r2SCAN meta-GGA predicts that the Zr-V-Al compound Zr2V3Al (R-3m) (remark: With all its spins parallel, the crystal lies 17 meV per spin above this order in r2SCAN, which is far less than in the model. So its spins don't follow the model, and none of these values can be relied on) has an average spin moment per V atom including induced moments of 1.53 μ_B.
r2SCAN+U gives CuMg2Nb2O8 (copper magnesium niobium oxide) (C2/c) an average spin moment per Cu atom including induced moments of 1 μ_B.
r2SCAN meta-GGA predicts that Cr2RhIr (Cmmm) has an average spin moment per Cr atom including induced moments of 2.6 μ_B.
r2SCAN+U predicts that Pr2CoTiO6 (P21/c) has an average spin moment per Co atom including induced moments of 3 μ_B.
r2SCAN+U+rVV10 predicts that ScCrBr6 (P-31c) has an average spin moment per Cr atom including induced moments of 3 μ_B.
r2SCAN+U+rVV10 gives KCrVCl6 (potassium chromium vanadium chloride) (P-31c) an average spin moment per Cr atom including induced moments of 3 μ_B and an average spin moment per V atom including induced moments of 3 μ_B.
r2SCAN meta-GGA predicts that CoFeCrO4 (cobalt iron chromium oxide) (P4122) has an average spin moment per Co atom including induced moments of 2.81 μ_B, an average spin moment per Fe atom including induced moments of 4.8 μ_B and an average spin moment per Cr atom including induced moments of 2.9 μ_B.
r2SCAN meta-GGA predicts that Ba2 Fe1 O6 Sb1 (Fm-3m) has an average spin moment per Fe atom including induced moments of 4.91 μ_B.
r2SCAN meta-GGA predicts that Ba2BiPtO6 (Fm-3m) has an average spin moment per Pt atom including induced moments of 0.52 μ_B.
r2SCAN meta-GGA gives ScTiAg (P4/nmm) an average spin moment per Ti atom including induced moments of 1.02 μ_B.
r2SCAN meta-GGA predicts that CrRuO4 (I41md) has an average spin moment per Cr atom including induced moments of 2.43 μ_B and an average spin moment per Ru atom including induced moments of 2.42 μ_B.
r2SCAN+rVV10 predicts that NaIrCl6 (sodium iridium chloride) (C2/c) has an average spin moment per Ir atom including induced moments of 2 μ_B.
r2SCAN+U predicts that Al1 Mn1 O5 Si1 (Pnnm) has an average spin moment per Mn atom including induced moments of 4 μ_B.
r2SCAN+U+rVV10 gives KSrVCl6 (P-31c) an average spin moment per V atom including induced moments of 2 μ_B.
r2SCAN meta-GGA gives Y2MnCoSi2 (yttrium manganese cobalt silicide) (P-4m2) an average spin moment per Mn atom including induced moments of 3.17 μ_B and an average spin moment per Co atom including induced moments of 0.65 μ_B.
r2SCAN+U+rVV10 predicts that TlPbVBr6 (thallium lead vanadium bromide) (P312) has an average spin moment per V atom including induced moments of 2 μ_B.
r2SCAN meta-GGA gives CrMoS4 (chromium molybdenum sulfide) (P-6m2) an average spin moment per Cr atom including induced moments of 1.22 μ_B.
r2SCAN meta-GGA predicts that TlBi2FeO6 (thallium bismuth iron oxide) (P21/c) has an average spin moment per Fe atom including induced moments of 4.91 μ_B.
r2SCAN+rVV10 gives CuPd3O8 (copper palladium oxide) (C2/m) an average spin moment per Cu atom including induced moments of 1 μ_B.
r2SCAN+U predicts that B2 O6 Ti1 Yb2 (C2/m) has an average spin moment per Ti atom including induced moments of 2 μ_B.
r2SCAN+U+rVV10 gives CrRhBr6 (chromium rhodium bromide) (C2) an average spin moment per Cr atom including induced moments of 3 μ_B.
r2SCAN+rVV10 predicts that Na2AgOsCl8 (P2/m) has an average spin moment per Os atom including induced moments of 2.9 μ_B.
r2SCAN meta-GGA gives Sr5Mn2N6 (strontium manganese nitride) (C2/c) an average spin moment per Mn atom including induced moments of 2 μ_B.
r2SCAN meta-GGA predicts that La4 Mg2 O12 Ru1 Sr2 (I4/mmm) has an average spin moment per Ru atom including induced moments of 1.98 μ_B.